{"formula": "C26H10N4Se4", "sg": "P-1", "xc": "r²SCAN+D3(BJ)", "density [g/cm³]": 2.143, "mean distance to the nearest neighbour [Å]": 1.253, "lattice constant a [Å]": 7.615, "lattice constant b [Å]": 7.797, "lattice constant c [Å]": 9.417, "mean distance from the Se site to its 2 nearest neighbours [Å]": 1.879}
{"formula": "BiInAu3Ni", "sg": "P3m1, no. 156", "xc": "r²SCAN", "density [g/cm³]": 13.42, "mean distance to the nearest neighbour [Å]": 2.723, "lattice constant a [Å]": 4.437, "lattice constant c [Å]": 7.065, "mean distance from the Au site to its 10 nearest neighbours [Å]": 2.989}